{"formula": "Ag diffusion along the coincidence interface of Cu(111) with O-terminated α-quartz SiO2(0001)", "case": "matched at 4:1 surface cells, rotated by 0°, SiO2 strained by 2.8% and 2.8%", "xc": "RPBE", "remark": "the same calculation in r2SCAN missed its lab check; an idealized interface", "energy barrier for migration along [-101] of the pair formed by Ag on a Cu site and a Cu vacancy [eV]": 0.92, "energy barrier for migration along [1-21] of the pair formed by Ag on a Cu site and a Cu vacancy [eV]": 0.92, "energy barrier for Ag interstitial or interstitialcy migration along [-101] [eV]": 1.56, "energy barrier for Ag interstitial or interstitialcy migration along [1-21] [eV]": 1.56}